First-principles data

- Si(111), with one F on each top Si atom, etch step (*Si)3SiF + H2O(g) → (*Si)3Si(OH) + HF(g) (H2O replacing F), 1.15 nm² cell: transition-state theory on HSE06-D3(BJ)//r2SCAN+rVV10 with a CCSD(T) cluster correction (remark: r2SCAN+rVV10 missed its lab check on barriers) base-10 logarithm of the reaction rate in s⁻¹ per unoccupied site, starting from the gaseous reactant at 1 Torr and 25 °C -13.4, base-10 logarithm of the reaction rate in s⁻¹ per unoccupied site, starting from the gaseous reactant at 1 Torr and 250 °C -6.8, base-10 logarithm of the reaction rate in s⁻¹ per unoccupied site, starting from the gaseous reactant at 1 Torr and 600 °C -3.1, log10 of the forward rate constant (s⁻¹) at 25 °C, starting from the adsorbed reactant -6.0